With DFT (PBE), we obtain for an orthorhombic nickel monosilicide(001) slab (Pnma) (14.0 Å thick) an E_vac − EF of 4.5 eV. In experiments on NiSi (Pnma), the work function is 4.7 eV.